At the HSE06 level, a substitutional Sn impurity at the Ga site in GaP shows a distance from the Sn atom to its nearest neighbour, P (charge +1) of 2.48 Å, a displacement of the Sn atom from the lattice site (charge +1) of 0.02 Å, a distance from the Sn atom to its nearest neighbour, P (charge 0) of 2.51 Å and a displacement of the Sn atom from the lattice site (charge 0) of 0.21 Å. At the r2SCAN ΔSCF on r2SCAN+rVV10 geometries level, a surface O atom (bonded to H and 2 Al, and to Ru of the adsorbate; donating 2 H bonds to O; level with the adsorbate-free surface's top heavy atom; one of 2 alike) beside the adsorbed product of the step O-H* + Ru(EtCp)2 → O-Ru(EtCp)* + EtCpH on hydroxylated alpha-phase Al2O3 (0001) with 15.3 × 10¹⁴ bridging OH groups per cm² (coverage 0.73 per nm²) (remark: its lab check passed, but had no case like this; the product may have lower forms) shows a core-level O 1s binding energy (from the vacuum level of the adsorbate-free surface, calibrated to one measured line) of 535.59 eV, a core-level O 1s binding-energy shift (relative to the substrate's own line) of 1.35 eV, an initial-state part of the O 1s shift (relative to the substrate's own line) of 1.05 eV and a final-state (screening) part of the O 1s shift (relative to the substrate's own line) of 0.30 eV. According to LAK on r2SCAN geometries, an In atom (bonded to 4 O at 2.06 to 2.19 Å) in amorphous InGaZnO4 (defect-free, quenched sample 6) (remark: such values missed their lab check, which had only other elements; a learned potential made the glass; the sign means little, as η is near 1) has a quadrupole coupling C_Q of ¹¹⁵In of -280 MHz. According to HSE06, interstitial Mn in bixbyite In2O3 (Ia-3) (in the lowest form on its migration path) (remark: not checked against measurements) has a relaxation volume (charge +2, Fermi level at the valence band top) of 10.4 Å³ and a relaxation volume (charge +2, Fermi level at the conduction band bottom) of 22.3 Å³. At the PBEsol on r2SCAN+rVV10 geometries level, Ruddlesden-Popper Sr3Zr2O7 ((001) film at 0% biaxial strain, space group Cmc21, the ideal Ruddlesden-Popper cell's axes a ≤ b) (remark: this method missed its lab check) shows an optical permittivity along a of 4.38, an optical permittivity along b of 4.38 and an optical permittivity along c of 4.34. At the PBEsol on r2SCAN geometries level, Pd diffusion via vacancies in NiSi (Pnma) (on Si's site, paired with a vacancy of Si, axes b < a < c) (remark: not checked against measurements; may not be converged with the cell's size; the host rearranges differently round the pair and the lone vacancy) shows a solute-vacancy binding energy (positive if they attract) of 0.10 eV. According to HSE06 + transition-state theory with a kT/h prefactor, a Si dangling bond (backed by two Ge and one O) near the interface of HfO2/SiO2 on Si0.75Ge0.25(001) strained to Si (0.4 Å into the Si0.75Ge0.25 from interface 4, the lower (001) face of Si0.75Ge0.25 against SiO2, total charge 0, reaction: among the atoms of Si-Cl + H2O, a step that breaks Si-Cl and forms Si-O, Hf-Cl and Cl-H) (remark: one path at one site in one model; a more direct path may be much lower; the reactants have a lower arrangement; not checked against measurements) has a log10 of the zero-point-corrected forward rate per second (at 125 °C) of 8.6 and a log10 of the zero-point-corrected forward rate per second (at 400 °C) of 10.6. At the HSE06 ΔSCF on r2SCAN+rVV10 geometries level, a Si atom (in C3H7ClSi; bonded to C and Cl, and to 2 O of the surface) of the adsorbed product of the step O-H* + O-Si(nPr)Cl2* → (O)2Si(nPr)Cl* + HCl (earlier: Si(nPr)Cl3 binds at O-H and loses Cl as HCl) on SiO2 (amorphous, 4.1 surface OH per nm²) (coverage 0.69 per nm²) (remark: not checked against measurements; one small patch, and a learned potential made the glass; the surface is metastable, as it has a lower form; the product may have lower forms) shows a core-level Si 2p3/2 binding-energy shift (relative to Si bonded to C and 3 Cl in gaseous Si(nPr)Cl3) of -0.42 eV.